DFT results

* adsorbed CH₃ on Mo(110) with preadsorbed C at 12.5 atoms/nm², surface cell area 1.12 nm²: rev-vdW-DF2 (remark: the surface itself rearranges; the layer rearranges into a lower form than its reference; an adsorbed state may be short-lived; may include a further rebuilding of the surface) minimum bond length from adsorbed-species carbon to surface molybdenum 2.22 Å, minimum bond length from adsorbed-species hydrogen to surface molybdenum 2.13 Å, maximum C-H bond length within the adsorbate 1.14 Å
* CH₃C(CH₂)CH₃(ads) on β-Mo₂N(001) (Mo/N-term.): rev-vdW-DF2 minimum bond length from adsorbed-species carbon to surface molybdenum 2.29 Å, max. C-C bond length (adsorbate) 1.51 Å